tetragonal Cu$_{8}$Ge [I4/mmm, No. 139] | PBEsol | K$_{0}$ 161 GPa
cubic Rh$_{2}$ZnGe [Fm$\bar{3}$m, No. 225], (1 1 0) facet | the study of adsorption in the RPA (on RPBE's orbitals and structures) | RPA site-preference energy of CO (top minus best other site) -0.29 eV
ScInO3 [R3c] | HSE06 | calculated electronic band gap 4.5 eV
monoclinic Y$_{8}$C$_{3}$O$_{2}$ [C2/m, No. 12], (1 0 0) facet | r²SCAN+rVV10 | specific surface energy 1.2 J/m²
triclinic Zn$_{4}$Cr$_{3}$Mo(P$_{2}$O$_{7}$)$_{4}$ [P1, No. 1] | r²SCAN+U | crystallographic density D$_{x}$ 4.05 g/cc | E$_{hull}$ (compound itself excluded from the hull) 46 meV/atom
rhombohedral Sc$_{3}$AsTe$_{2}$ [R$\bar{3}$m, No. 166], (01$\bar{1}$5) facet | r²SCAN+rVV10 | work function φ 3.0 eV
tetragonal K$_{4}$HfS$_{4}$ [P4$_{2}$/nmc, No. 137] | r²SCAN+rVV10 | crystallographic density D$_{x}$ 2.80 g/cc | E$_{hull}$ (compound itself excluded from the hull) 11 meV/atom | atomisation energy per atom 4.12 eV/atom
hexagonal Th$_{2}$Mg$_{3}$Cd [P6$_{3}$/mmc, No. 194], (21$\bar{3}$0) facet | r²SCAN+rVV10 | specific surface energy 1.2 J/m²